{"formula": "model of the nitrided SiO2–4H-SiC(11-20) interface", "case": "Si atom (bonded to 1 H at 1.79 Å and 3 C at 1.83 to 1.86 Å; bonded to the added H; 3.9 Å into the 4H-SiC from the interface) at interstitial H (charge +1; 3.3 Å into the 4H-SiC from the interface) in a stack", "xc": "r²SCAN ΔSCF on HSE06 geometries", "remark": "atoms' shifts narrowly missed their lab check; one small model of the interface; the frozen core made Si's shifts 12% too large in test molecules", "Si 2p binding energy minus its average over interior sites of the 4H-SiC without the defect [eV]": 1.14}